DFT results

* hydrogen interstitial in a-InGaZnO4, defect charge 0, H lying 2.26 Å from the closest O and bound to Zn at 1.73 and 1.76 Å and to In at 2.35 Å: DFT (r2SCAN) (remark: a learned potential made the glass) net Bader charge of H -0.22 e